Computed values

According to DFT (PBEsol), the band of the rock of GeH3 bonded to Ge (2 modes per cell) at the reacting site after the step GeH4(g) + Cl* → GeH3* + HCl(g) (at a surface Ge atom next to Si) on Cl-covered Si(001)-2×1 (2.4 nm² cell) (remark: not checked against measurements; the product may have lower forms) has a surface-normal component of the infrared intensity per cell of 0.2 km/mol.
According to r2SCAN+rVV10, the band of the rock of CH3 bonded to Si (mixed with the motion of the slab's own bonds; the higher in wavenumber of 2 such; 3 modes per cell) at the reacting site after the step C-H* + SiMe3(NMe2) → C-SiMe3* + HNMe2 on diamond (111) slab with every top-layer C capped by a single H (simulation cell of 0.9 nm²) (remark: not checked against measurements; the product may have lower forms; less sure, as it couples to atoms that were held) has a surface-normal component of the infrared intensity per cell of 31 km/mol.
At the DFT (PBEsol) level, the band of the symmetric Si-H stretch of SiH3 bonded to Si (one mode per cell) at the reacting site after the step SiH4(g) → SiH3* + H* (at the two atoms of one dimer (bare Si and bare Si)) on clean Si0.75Ge0.25(001)-2×1 (2.4 nm² cell) (remark: not checked against measurements; the product may have lower forms) shows a surface-normal component of the infrared intensity per cell of 9.2 km/mol.
At the DFT (PBEsol) level, the band of the skeletal bend at N bonded to two C and two Ru (mixed with the antisymmetric Ru-N stretch of N bonded to two C and two Ru; one mode per cell) at the reacting site after the step Hf(NMe2)4 → Hf(NMe2)3* + NMe2* on clean Ru(0001) surface (simulation cell of 1.0 nm²) (remark: not checked against measurements; the product may have lower forms) shows a surface-normal component of the infrared intensity per cell of 0.1 km/mol.